Simulation summary

Crystal, Space group, Theory, Result
AgAuIn4, "P4/mmm, No. 123", r2SCAN, number of 4d electrons per silver atom in filled states 9.7; centroid of the occupied Ag 4d PDOS (EF = 0) -5.61 eV; number of 5d electrons per gold atom in filled states 9.5; centroid of the occupied Au 5d PDOS (EF = 0) -5.32 eV; number of 5s electrons per indium atom in filled states 1.2; centroid of the occupied In 5s PDOS (EF = 0) -5.46 eV
Mg14CrZn, "Amm2, No. 38", r2SCAN, magnetic moment 0.00 Bohr magnetons per atom
Ba3Mg2As4, C2/m, r2SCAN+rVV10, heat of formation -1.21 eV atom⁻¹
FeCo6, "C2/m, No. 12", r2SCAN, magnetic moment 2.05 Bohr magnetons per atom